We ran r²SCAN+rVV10 on S4Sn2Te2Zr (space group P-3m1, No. 164) (at p = 2 GPa) and found that its density of electronic states g(E) within roughly 0.2 eV on either side of the Fermi level is 0.245 states/eV per atom.